trimethylsilylated α-cristobalite SiO2(101) with 2.4 OSiMe3 and 2.4 OH per nm², etch step (*O)Si(CH3)3 + HF(g) → *OH + SiF(CH3)3(g) (HF breaking the last Si-O back bond), 1.63 nm² cell
functional: ωB97M-V//r2SCAN+rVV10 with a CCSD(T) cluster correction
remark: r2SCAN+rVV10 missed its lab check on barriers
activation barrier relative to the adsorbed state: 1.40 eV
transition state energy with respect to the separated reactants: 0.91 eV
reverse barrier from the adsorbed products: 1.69 eV

Br-terminated Si(001)-(2×1) except at the reaction site, reaction SiH2Cl2(g) → SiH2Cl* + Cl* (dissociative adsorption) at the two atoms of one dimer (bare Si and bare Si), 2.36 nm² cell
functional: r2SCAN+rVV10
remark: this method missed its lab check on barriers
activation barrier relative to the adsorbed state: 0.15 eV
ETS relative to separated reactants: -0.50 eV
activation energy for the back reaction: 1.69 eV
overall barrier height, largest energy difference between any state and a later, higher one: 0.15 eV